With HISS, we obtain for an Ag_C center in cubic diamond (carbon) (total magnetic moment 2 μB for q = -1 and 1 μB for q = -2) (remark: the spin is unsure; such values missed their lab check) an E(q = -1, R_eq of q = -2) − E(q = -1, R_eq of q = -1) of 0.13 eV, a mean number of phonons emitted (Huang–Rhys factor) on relaxing in charge state -1 from the charge -2 geometry of 3.4, a 1D effective phonon energy ħΩ, charge -1, -1/-2 CCD of 39 meV, an E(q = -2, R_eq of q = -1) − E(q = -2, R_eq of q = -2) of 0.13 eV, a mean number of phonons emitted (Huang–Rhys factor) on relaxing in charge state -2 from the charge -1 geometry of 3.2 and a 1D effective phonon energy ħΩ, charge -2, -1/-2 CCD of 40 meV.